First-principles data

| formula | theory | distance to the nearest Pt atom (at the easiest hop's saddle) [Å] | height above the clean surface's outermost atom (at the easiest hop's saddle) [Å] | Bader charge (at the easiest hop's saddle) [e] | magnitude of its Hirshfeld spin moment (at the easiest hop's saddle) [μB] |
|---|---|---|---|---|---|
| H adatom on Pt(100) | r²SCAN+rVV10 | 1.56 | 1.55 | 0.02 | 0.00 |